| Compound | Space group | Theory | Maximum local magnetic moment [μ_B] | Saturation magnetic polarisation Js [T] | Absolute value of the spin polarization at EF [%] | E(lowest non-FM order) − E(FM) [meV per magnetic atom] |
|---|---|---|---|---|---|---|
| Ga2Fe15Y2 | R-3m | DFT (r2SCAN) | 2.83 | 1.64 | 46 | 146 |